Computed values

Calculations on the reaction Si-O + H2O → Si-OH + H-O of one molecule with one Si-O bond in densified amorphous SiO2 (mean over 3 typical bonds) with PBE0-D3(BJ) on r²SCAN+rVV10 geometries (remark: barely checked against measurements; the glass is a bond-switching model; probably about 0.2 eV too low, to judge by coupled cluster on molecules; at some sites the attacked bond doesn't fully break) yield a reaction barrier measured from the free molecule and the empty glass of 1.71 eV.
Calculations on the reaction Hf(NEtMe)4 → Hf(NEtMe)3* + NEtMe* (Hf(NEtMe)4 = tetrakis(ethylmethylamido)hafnium) at a full inhibitor layer of ethanol (bound by EtOH → C2H5O* + ½ H2; 6.7 per nm²) on W(110) (clean surface) (1.48 nm² cell) with rev-vdW-DF2//r²SCAN+rVV10 (remark: not checked against measurements; from a constrained structure, not a true saddle; the inhibitors move aside, over an unknown barrier) yield a TS energy relative to separated reactants of 5.22 eV, a surface reaction barrier starting from the adsorbed state of 5.87 eV and a ΔETS, inhibited minus uninhibited surface, each at its best site of 7.92 eV.
Calculations on the reaction WOCl4 → WOCl3* + Cl* (with one of the surface's O pulled off it and onto the W in the product's settled form) on amorphous Al2O3 with 7.2 OH per 100 Å² of surface (1.11 nm² cell) with r²SCAN+rVV10 (remark: this method missed its lab check on barriers; a higher saddle may lie on the way; one patch of a glass that a learned potential made; other bonds change too; the slab has a lower form) yield a TS energy relative to separated reactants of -1.16 eV.
With rev-vdW-DF2//r²SCAN+rVV10, we obtain for the reaction O-H* + HfCp2Cl2 → O-Hf(C5H5)2Cl* + HCl (HfCp2Cl2 = dichlorobis(cyclopentadienyl)hafnium) at a full inhibitor layer of acetic acid (bound by AcOH + OH* → C2H3O2* + H2O; 6.7 per nm²), less one molecule per cell, on amorphous HfO2 with 6.7 OH per nm² (1.19 nm² cell) (remark: not checked against measurements; a lower path may exist; a surface atom is drawn up, over an unknown barrier; an unconfirmed saddle; one patch of a glass that a learned potential made) a TS energy relative to separated reactants of 1.40 eV, a surface reaction barrier starting from the adsorbed state of 2.08 eV and a ΔETS, inhibited minus uninhibited surface, each at its best site of 1.74 eV.
With r²SCAN+rVV10, we obtain for the reaction HfCp(NMe2)3 → C11H22HfN3* + H* (by C-H scission; HfCp(NMe2)3 = (cyclopentadienyl)tris(dimethylamido)hafnium) at a full inhibitor layer of butanethiol (bound by BuSH → C4H9S* + ½ H2; 5.7 per nm²) on Ru(0001) (clean surface) (1.57 nm² cell) (remark: not checked against measurements; a surface atom is drawn up, over an unknown barrier; from a constrained structure, not a true saddle; the inhibitors move aside, over an unknown barrier) a TS energy relative to separated reactants of 5.39 eV, a surface reaction barrier starting from the adsorbed state of 6.09 eV and a ΔETS, inhibited minus uninhibited surface, each at its best site of 8.44 eV.
Calculations on the reaction N-H* + Ru(EtCp)(NC4H4) → N-Ru(EtCp)* + pyrrole (Ru(EtCp)(NC4H4) = (ethylcyclopentadienyl)(pyrrolyl)ruthenium) at a full inhibitor layer of acetic acid (bound by AcOH + NH2* → C2H3O2* + NH3; 4.3 per nm²) on amorphous Si3N4, surface groups: 4.3 NH2/nm² + 4.3 NH/nm² (1.16 nm² cell) with r²SCAN+rVV10 (remark: not checked against measurements; its edge-sharing tetrahedra may be unusually reactive; one patch of a glass that a learned potential made; the slab has a lower form) yield a TS energy relative to separated reactants of 1.34 eV, a surface reaction barrier starting from the adsorbed state of 2.20 eV, a ΔETS, inhibited minus uninhibited surface, each at its best site of 1.07 eV, a ΔE, separated reactants → adsorbed products of 0.72 eV and an energy of the separated products relative to the separated reactants of 1.87 eV.